First-principles data

r2SCAN+rVV10 run on a rearranged form of bare monoclinic ZrO2(001), after adsorbing 0.9 HBr per nm², 1.07 nm² cell (remark: from a provisional projection) finished: average O-Zr back-bond ICOHP before surface modification (bonds that stay intact, surface O that receives 1 added H) = -6.33 eV, ⟨ICOHP⟩ of intact O–Zr backbonds, after modification, surface O with 1 added H = -3.85 eV